Simulation summary

At the HSE06 hybrid DFT level, a (010)-oriented surface of Ba5Bi2O2 (space group No. 12) (film 8.3 angstroms in thickness) shows a surface energy γ of 0.44 J/m^2.
According to r2SCAN+rVV10, the (010) surface of Zr2CrN3 (space group Immm) (9.0 Å film) (remark: doubtful: it includes the strain energy of another functional's geometry) has a surface energy γ of 1.57 J/m^2.
At the HISS level, a (010)-oriented surface of Ni3Cu (space group No. 12) (film 3.7 angstroms in thickness) (remark: doubtful: it includes the strain energy of another functional's geometry) shows a surface energy γ of 1.64 J/m^2.
At the HSE06 hybrid DFT level, a (100)-oriented surface of CaSbO4 (space group No. 2) (film 15.4 angstroms in thickness) shows a surface energy γ of 1.23 J/m^2.
At the DFT (PBEsol) level, the (10-10) surface of Ag3CuIn3 (space group P63/mmc) (14.4 Å film) shows a surface energy γ of 0.70 J/m^2.
At the HSE12 level, a (110)-oriented surface of NbNiCuAl (space group No. 216) (film 10.6 angstroms in thickness) (remark: doubtful: it includes the strain energy of another functional's geometry) shows a surface energy γ of 1.96 J/m^2.
According to PET-OMat-S (machine-learned potential), a (110)-oriented surface of TiRu2Pt2Al3 (space group No. 99) (film 4.4 angstroms in thickness) has a surface energy γ of 1.68 J/m^2.
At the MACE-MPA-0 (machine-learned potential) level, a (110)-oriented surface of Ti5In4 (space group No. 139) (film 7.1 angstroms in thickness) shows a surface energy γ of 1.38 J/m^2.
According to PET-OMat-S+D3(BJ) (machine-learned potential), the (110) surface of LiGaSi (space group F-43m) (22.6 Å film) has a surface energy γ of 1.10 J/m^2.
At the PET-MAD-S 1.6 (machine-learned potential) level, the (010) surface of V2CuGa (space group P21/m) (4.7 Å film) shows a surface energy γ of 2.10 J/m^2.
According to DFT-LDA, a (100)-oriented surface of SrTiIr (space group No. 129) (film 10.7 angstroms in thickness) (remark: doubtful: it includes the strain energy of another functional's geometry) has a surface energy γ of 1.49 J/m^2.
At the r2SCAN meta-GGA level, a (110)-oriented surface of TaZn8 (space group No. 139) (film 11.6 angstroms in thickness) shows a surface energy γ of 1.05 J/m^2.